Simulation summary

(0 1 0)-oriented HgCuO$_{2}$ surface [C2/m], 6.0 Å film by PBEsol+DMFT -> calculated energy band gap 0.99 eV
Ga$_{2}$RuCa [R$\bar{3}$m] by GGA-PBEsol -> calculated energy band gap 0.00 eV
(0 0 1)-oriented RuSeTe surface [P2$_{1}$/c], 12.3 Å film by LAK -> calculated energy band gap 0.90 eV
(0 0 1)-oriented Nb$_{2}$TiSi$_{6}$ surface [C222], 6.6 Å film by HSE -> calculated energy band gap 0.00 eV
Zr (zirconium) [Fm$\bar{3}$m], (1 1 0) surface, 7.9 Å film by HISS -> calculated energy band gap 0.00 eV [experimental value: bulk Zr (phase not stated): band gap = 0 eV (a metal, no gap)]
SnZnYb, (11$\bar{2}$0) thin film, about 9 Å thick, with Pb for the outermost Sn by BEEF-vdW (remark: 4f levels left out) -> calculated energy band gap 0.00 eV
Pt, (111) film, about 9 Å thick by PBEsol+SOC -> calculated energy band gap 0.00 eV
(0001)-oriented LuYO$_{3}$ surface [R$\bar{3}$], 5.0 Å film by HSE -> calculated energy band gap 3.08 eV
(0 0 1)-oriented Zn$_{3}$Zr$_{2}$ surface [Cmcm], 4.2 Å film by DFT-LDA -> calculated energy band gap 0.00 eV
(1 0 0)-oriented SbTeSe surface [C2/m], 12.5 Å film by HSE -> calculated energy band gap 0.00 eV
(11$\bar{2}$0)-oriented Ti$_{4}$Mg$_{2}$CN surface [P$\bar{3}$m1], 7.6 Å film by r²SCAN -> calculated energy band gap 0.00 eV
InAu$_{2}$, (101) thin film, about 9 Å thick, with Cu for the outermost In by HSE -> calculated energy band gap 0.00 eV